Calculated properties

Task: estimate the RPBE//rev-vdW-DF2 result for HCOO adsorbed on Ru(10-15) precovered with 1.2 dmbd per nm² (1.69 nm² cell, dmbd: 2,3-dimethylbutadiene) (remark: the same calculation in rev-vdW-DF2 missed its lab check on clean surfaces; the clean surface's cell may differ in width).
Answer: adsorption energy relative to that on the clean surface (positive = destabilized) 0.04 eV